| compound | space group | theory | result |
|---|---|---|---|
| BaCuGaP2 | #12 | DFT-r2SCAN | Ba 5p orbital occupancy per atom 6.0; occupied Ba 5p band center relative to the valence band maximum -14.15 eV; Cu 3d orbital occupancy per atom 9.7; occupied Cu 3d band center relative to the valence band maximum -3.24 eV; Ga 4s orbital occupancy per atom 1.1; occupied Ga 4s band center relative to the valence band maximum -8.09 eV |
| YbSeO4 | #63 | DFT-r2SCAN | λ_dip (reflectance) 740 nm; reflectivity at the dip 2 % |
| BaSeO3 | #11 | DFT-HSE06 | calculated bandgap 5.28 eV |
| Sc2InS4 | #227 | DFT-HSE06 | calculated bandgap 0.00 eV |